Within PBEsol (partly with r²SCAN force constants) + T-matrix and Boltzmann transport, Al on the In site in InN (neutral point defects, number density 1·10²⁰ cm⁻³) (remark: the same calculation in r2SCAN missed its lab check; the host's gap nearly or wholly closes in this functional) is found to have an in-plane (⊥ c) lattice thermal conductivity at 300 K of 61.9 W/(m K) and a κph(300 K) along c of 65.7 W/(m K).

A vacancy on N's site in beta-Si₃N₄ (space group P6₃/m, No. 176) (N 2c site on the threefold axis, +1 charge state, free-carrier scattering neglected, defect concentration 1 × 10²⁰ cm⁻³) was studied in PBEsol (partly with r²SCAN force constants) + T-matrix and Boltzmann transport (remark: the same calculation in r2SCAN missed its lab check on dopants that give free carriers; the defect's scattering is probably a little low; this method makes the pure crystal's conductivity far too high; a lower structure may have been missed; this charge state may not be the stable one), where its in-plane (⊥ c) lattice thermal conductivity at 300 K equals 63.3 W/(m K) and its κph(300 K) along c equals 138 W/(m K).